Calculated properties

Formula & Symmetry & Method & Refractive index anisotropy (Δn) & Refractive index n & experimental value \\
\hline
ZnBe(CN2)2 & I-42d & r²SCANh, of the electrons alone, at long wavelengths & 0.606 & 1.855 & - \\
BeGaAsTe & P3m1 & r²SCAN, of the electrons alone, at long wavelengths & 0.003 & 2.986 & - \\
Mg2AlTaN4 & Pc & r²SCAN, of the electrons alone, at long wavelengths & 0.077 & 2.178 & - \\
triclinic tungstia & - & r²SCANh, of the electrons alone, at long wavelengths & 0.257 & 2.215 & WO3 (P21/c): size of the birefringence = 0.42 (single crystal, 298 K, maximum birefringence, modified Chaulnes method), refractive index = 2.3 \\
LiAlTiO4 & Pnma & r²SCANh, of the electrons alone, at long wavelengths & 0.081 & 2.021 & - \\
CdGaAlSiAs4 & I-4 & r²SCANh, of the electrons alone, at long wavelengths & 0.000 & 3.182 & - \\
bixbyite-type bismuth sesquioxide & - & r²SCAN, of the electrons alone, at long wavelengths & 0.000 & 2.566 & Bi2O3 (P21/c): refractive index = 2.48 (at 580 nm) \\
BiAsO3 & P-1 & r²SCAN, of the electrons alone, at long wavelengths & 0.140 & 2.255 & - \\
La2Po5O13 & I-4m2 & HSE06, of the electrons alone, at long wavelengths & 0.139 & 2.435 & - \\
aluminium metaborate (AlB3O6) & Pnma & r²SCAN, of the electrons alone, at long wavelengths & 0.059 & 1.569 & - \\
calcium vanadium oxide CaVO3 & Pnma & HSE06, on the structure from r²SCAN+U, of the electrons alone, at long wavelengths & 0.015 & 1.866 & - \\
scandium orthoarsenate (ScAsO4) & Cmcm & r²SCAN, of the electrons alone, at long wavelengths & 0.071 & 1.861 & - \\
ordered Hg0.2Zn0.8SiAs2 & C2 & r²SCANh, of the electrons alone, at long wavelengths & 0.015 & 3.288 & - \\
titanium(IV) oxide-II & - & r²SCANh, of the electrons alone, at long wavelengths & 0.217 & 2.485 & TiO2 (phase not stated): size of the birefringence = 0.287 (single crystal), refractive index = 2.71 (polymorph) \\
ScAl2N3 & Cmc21 & r²SCAN, of the electrons alone, at long wavelengths & 0.062 & 2.240 & - \\
potassium silver gold sulfide K2AgAuS2 & C2/m & r²SCANh, of the electrons alone, at long wavelengths & 0.403 & 2.041 & - \\
vanadium molybdenum oxide V2Mo2O11 & C2/m & r²SCAN+U, of the electrons alone, at long wavelengths & 0.639 & 2.386 & - \\
Rb3Sc(PO4)2 & P-3m1 & r²SCAN, of the electrons alone, at long wavelengths & 0.052 & 1.672 & - \\
Na4Sr(CN2)3 & Im-3m & r²SCAN, of the electrons alone, at long wavelengths & 0.000 & 1.723 & - \\
MgZn2As2 & P-3m1 & HSEsol, of the electrons alone, at long wavelengths & 0.001 & 3.486 & - \\
NaBa4Be2Zr2B6O18ICl2 & P42nm & r²SCAN, of the electrons alone, at long wavelengths & 0.015 & 1.764 & - \\
barium zinc germanate (BaZnGeO4) & P63 & r²SCAN, of the electrons alone, at long wavelengths & 0.025 & 1.803 & - \\
cubic lead(II) zirconate & - & r²SCANh, of the electrons alone, at long wavelengths & 0.000 & 2.412 & PbZrO3 (Pbam): refractive index = 2.18 (at 589 nm, middle principal value) \\
Y3Sn2SbTe8 & C2/m & r²SCAN, of the electrons alone, at long wavelengths & 0.255 & 3.475 & - \\
rock salt calcium monotelluride & Fm-3m & r²SCANh, of the electrons alone, at long wavelengths & 0.000 & 2.375 & - \\
PKU-5 (Al4B6O15) & - & r²SCAN, of the electrons alone, at long wavelengths & 0.060 & 1.608 & - \\
baddeleyite-type tantalum oxide nitride & - & r²SCANh, of the electrons alone, at long wavelengths & 0.259 & 2.713 & - \\
mercury titanium oxide HgTi2O5 & P-1 & r²SCANh, of the electrons alone, at long wavelengths & 0.260 & 1.851 & - \\
hafnium titanium oxide Hf2TiO6 & Pbcn & r²SCAN, of the electrons alone, at long wavelengths & 0.093 & 2.255 & - \\
CaB2O4 & P6/mcc & r²SCAN, of the electrons alone, at long wavelengths & 0.005 & 1.284 & - \\
ordered Hg0.25Zn0.75SiAs2 & P-4 & r²SCANh, of the electrons alone, at long wavelengths & 0.003 & 3.311 & - \\
KLiSn2Te3 & P63/mmc & r²SCANh, of the electrons alone, at long wavelengths & 0.726 & 3.097 & - \\